DFT results

a-In-Ge-O (In:Ge = 5:1) containing an H_i defect, 155-atom cell, configuration 4 | r2SCAN meta-GGA (remark: a learned potential made the glass; not checked against measurements) | all-O-site mean energy relative to the global minimum found, q = +1: 0.84 eV | energy scatter (1σ) over all O sites, charge +1: 0.45 eV